DFT results

Compound	Symmetry	Theory	Remark	Wavenumber of the LO mode at the zone centre [cm⁻¹]
tetragonal BiOCl	P4/nmm	DFT-PBEsol	the highest of several in any direction	522
2H-tin disulfide	P$\bar{3}$m1, no. 164	r2SCAN+D4	the highest of several in any direction	359
Li3NiCoMnO6	C2	DFT-PBEsol	the highest of several in any direction	622
cubic potassium tantalate	Pm$\bar{3}$m, no. 221	DFT-r2SCAN	the highest of several	798